Task: estimate the PET-OMat-S (machine-learned potential) result for Y2Zn2Al4SiGe [Amm2].
Answer: E_f -0.36 eV per atom

Task: estimate the SCAN+rVV10 result for YAuO2 [R-3m].
Answer: E_f -2.54 eV per atom

Q: What does LDA give for GaAlAs2 [Pmm2]?
A: The E_f is -0.39 eV per atom.

Q: What does r2SCAN give for Sr2CdBi2 [Cmc2_1]?
A: The E_f is -0.89 eV per atom.